{"formula": "NaLiPo", "sg": "No. 129", "xc": "r2SCAN+rVV10", "volume [Å³/atom]": 26}